First-principles data

r2SCAN gives VTaCO [P-6m2, no. 187] a density of states within about 0.2 eV of the Fermi energy of 0.654 states/eV per atom, an average electron speed at the Fermi level of 3.076 10⁵ m/s, a direction-averaged Drude plasma frequency of 4.248 eV, an ab-plane unscreened plasma frequency of 4.152 eV, a c-axis unscreened plasma energy of 4.434 eV and a (ρλ)_avg over directions of 10.79 10⁻¹⁶ Ω m². HSE06 gives Sn2Cd3Se2Te3 [R3m, no. 160] (fixed Sn2Ge3Se2Te3 cell) a density of states within about 0.2 eV of the Fermi energy of 0.104 states/eV per atom. LDA predicts that Pt2B [P63/mmc, no. 194] has a density of states within about 0.2 eV of the Fermi energy of 0.577 states/eV per atom. AM05 predicts that Ta2Ti3C2N3 [P3m1, no. 156] (fixed Ta2Mo3C2N3 cell) has a density of states within about 0.2 eV of the Fermi energy of 0.813 states/eV per atom, a spin polarization ratio near the Fermi energy of 1.07 % and a largest on-site spin moment of 0.338 μB. SCAN predicts that HfRuCuSi2 [I-4m2, no. 119] ((001)-plane biaxial strain: +2.25%) has a density of states within about 0.2 eV of the Fermi energy of 0.618 states/eV per atom. LDA predicts that SnPtS2Te2 [P3m1] (+1% biaxial strain in the (0001) plane) has a density of states within about 0.2 eV of the Fermi energy of 0.312 states/eV per atom. HSE06 gives FeMn [Pm-3m, no. 221] a density of states within about 0.2 eV of the Fermi energy of 0.655 states/eV per atom, a spin polarization ratio near the Fermi energy of -62.31 % and a largest on-site spin moment of 4.054 μB. HSE06 predicts that CaCu4Zn2 [I4/mmm, no. 139] (fixed CaAg4Zn2 cell) has a density of states within about 0.2 eV of the Fermi energy of 0.291 states/eV per atom. PBEsol predicts that MnAgZnIn [P4mm, no. 99] (uniaxial [110] strain of -1.5%) (remark: doubtful: it relaxed to a cell whose proportions differ from the given one's by over 8%) has a density of states within about 0.2 eV of the Fermi energy of 0.530 states/eV per atom, an average electron speed at the Fermi level of 3.965 10⁵ m/s, a spin polarization ratio near the Fermi energy of -9.74 %, a largest on-site spin moment of 2.889 μB, an elastic strain energy of 0.930 meV/atom and an applied uniaxial stress (σ > 0 for tension) of -1.147 GPa. AM05 predicts that Ru2Al3 [I4/mmm, no. 139] ((110)-plane biaxial strain: -1.5%) has a density of states within about 0.2 eV of the Fermi energy of 0.272 states/eV per atom, an elastic strain energy of 8.000 meV/atom and a mean in-plane normal stress in the tension-positive convention of -6.523 GPa. SG4 gives Ni5BiTe2 [I4/mmm] a density of states within about 0.2 eV of the Fermi energy of 0.740 states/eV per atom. HSE06 gives In3Sb2 [P-3m1] a density of states within about 0.2 eV of the Fermi energy of 0.291 states/eV per atom. PBEsol gives Zr2As [I4/mmm] a density of states within about 0.2 eV of the Fermi energy of 0.593 states/eV per atom. SCAN gives Ti4WC4 [I4/m] a density of states within about 0.2 eV of the Fermi energy of 0.402 states/eV per atom. OFR2 predicts that B2 ZrZn has a density of states within about 0.2 eV of the Fermi energy of 0.265 states/eV per atom and a (ρλ)_avg over directions of 63.52 10⁻¹⁶ Ω m². PBEsol gives BaPtZn2Si [I4mm] a density of states within about 0.2 eV of the Fermi energy of 0.424 states/eV per atom, a GH of 30.19 GPa, an E_VRH of 80.41 GPa, an elastic modulus C11 of 123.8 GPa, an elastic modulus C12 of 35.49 GPa and an elastic modulus C13 of 70.53 GPa.